DFT results

| Formula | Case | Functional | ΔH_sol(Be on C site) [eV] | C-site substitutional solution enthalpy of Be at solute saturation [eV] | Volume change per Be atom substituting for C [Å3] |
|---|---|---|---|---|---|
| Zr2AlC MAX phase | dilute Be solute | r²SCAN | 2.32 | 2.57 | 8.6 |